We ran LAK on r²SCAN geometries on a Zn atom (bonded to 4 O; 2.90 Å from the defect) at an O vacancy holding two H (charge +2; as one H on metal and a hydroxyl; the missing O was bonded to 1 In, 1 Ga and 1 Zn; nearest metals In at 2.0 Å, Ga at 2.0 Å, Zn at 2.5 Å, Zn at 2.9 Å and Ga at 2.9 Å) in melt-quenched amorphous InGaZnO4 (quench rate 3 K/ps) (remark: such values missed their lab check; a learned potential made the glass) and found that its ⁶⁷Zn quadrupolar coupling constant C_Q is 26.0 MHz.